{"compound": "*CH₃CH + *O → *CH₂CH + *OH on Mo(111)", "method": "RPBE//rev-vdW-DF2", "remark": "not checked against measurements", "ΔEr (each adsorbed species calculated separately) [eV]": 0.10}